Calculated properties

| formula | system | method | remark | (+2/0) charge transition level below the conduction band minimum, between the most stable site of each charge state [eV] |
|---|---|---|---|---|
| an O vacancy in amorphous InGaZnO4 | 168-atom sample no. 4 | r²SCAN | a learned potential made the glass; not checked against measurements; the RPA puts such levels lower in energy | -0.43 |